Task: estimate the r²SCAN+rVV10 result for Hf2ZrCN2 in C2/m (C2/m order) (remark: doubtful: it includes the strain energy of another functional's geometry).
Answer: formation energy per atom -1.82 eV/atom

Q: What does DFT (LDA) give for Mg3SiGe2N6 in P31m (P31m order with 33% unlike pairs) (remark: doubtful: it includes the strain energy of another functional's geometry)?
A: The formation energy per atom is -0.83 eV/atom.